Calculated properties

BaPtAl (10-12) surface [P-6m2, No. 187] by r2SCAN -> surface energy γ 0.62 J/m2
(NH4)6Tl3Mg8RuF27 (001) surface [P1, No. 1] by r2SCAN (remark: perhaps lowered by a distortion) -> surface energy γ 0.71 J/m2